When an isolated 1.17 nm thick (010) slab of NiSi in Pnma, no. 62 (slab of 7 atomic layers, ordered N adlayer (3.5 atoms/nm²) on the top surface) is calculated with PBEsol on rescaled r2SCAN geometries, the DOS at EF per conductor atom is 0.273 states/(eV atom).